DFT results

According to HSE, NiClF2 (space group R-3m) has a computed band gap of 0.00 eV.
According to r2SCAN with spin–orbit coupling, cubic VCr₃ (space group No. 225) has a spin magnetisation of 0.13 T.
According to r2SCAN+rVV10, Tl2AgBiBr6 (space group P21/c) has a quadrupole coupling size (Bi) of 20.0 MHz and a highest NQR line (Bi) of 3.27 MHz.
According to r²SCAN, monoclinic Pb₃TiO₅ (space group No. 4) has a mean Bader basin volume (Pb) of 25.1 Å³, a mean Bader basin volume (Ti) of 8.5 Å³ and a mean Bader basin volume (O) of 15.8 Å³.